Calculated properties

| Formula | Case | Functional | Remark | Transition level above valence band of amorphous InGaZnO4 (+2/0) [eV] |
|---|---|---|---|---|
| S-decorated O vacancy near the interface of amorphous SiO₂ on amorphous InGaZnO₄ | within non-crystalline InGaZnO₄, 0.7 Å from interface no. 2 | HISS | one site in one model; the same calculation in HSE06 missed its lab check | 2.49 |